Calculated properties

Within r²SCAN+rVV10, Cu2FeGeTe4 [I-42m] is found to have a largest spin moment within a sphere of 3.24 μB.

PbBiPuO6 [P-31c] was studied in r²SCAN+U, where its field gradient Vzz (Pb) equals 4.30 ×10²¹ V/m², its field gradient's asymmetry (Pb) equals 0.01, its field gradient Vzz (Bi) equals 2.45 ×10²¹ V/m², its field gradient's asymmetry (Bi) equals 0.01, its quadrupole coupling size (Bi) equals 25.0 MHz and its highest NQR line (Bi) equals 4.16 MHz.